Within r²SCAN+U, tetragonal TaNiO$_4$ (I4$_1$md, No. 109) is found to have a MFP above which phonons contribute half of κ$_L$ at room temperature from the Boltzmann transport equation with r²SCAN+U of 46.8 nm, a relative weight of four-phonon processes in the scattering of heat-conducting phonons at room temperature (r2SCAN+U Boltzmann transport) of 5.4 % and a r2SCAN+U isotope effect P = κ$_{pure}$/κ$_{nat}$ − 1 on the lattice thermal conductivity at room temperature of 0.4 %.

Within r²SCAN+U, orthorhombic CrTiO$_4$H (Pmc2$_1$, No. 26) is found to have a lowest optical phonon frequency at Γ of 70 cm^-1.

ScCrO3 (Pnma) was studied in r²SCAN+U, where its MFP above which phonons contribute half of κ$_L$ at room temperature from the Boltzmann transport equation with r²SCAN+U equals 19.9 nm and its relative weight of four-phonon processes in the scattering of heat-conducting phonons at room temperature (r2SCAN+U Boltzmann transport) equals 15.0 %.

orthorhombic AlLa$_2$Te (Cmcm, No. 63) was studied in DFT (r2SCAN) (remark: without scattering by electrons or spins; metallic, and in good metals electrons carry most of the heat; the lattice part leaves out scattering by electrons, so may be too high), where its aa component of the lattice thermal conductivity tensor at room temperature (BTE with r2SCAN force constants) equals 10.10 W/m·K, its b-axis lattice thermal conductivity at room temperature from the Boltzmann transport equation with r2SCAN equals 2.89 W/m·K, its lattice thermal conductivity along the c axis at room temperature (BTE, r2SCAN) equals 9.45 W/m·K, its average lattice thermal conductivity κ$_L$ at room temperature without isotope scattering (Boltzmann transport equation, r2SCAN) equals 7.57 W/m·K and its r2SCAN phonon thermal conductivity κ$_{ph}$ in the direction of best heat conduction at room temperature equals 10.10 W/m·K.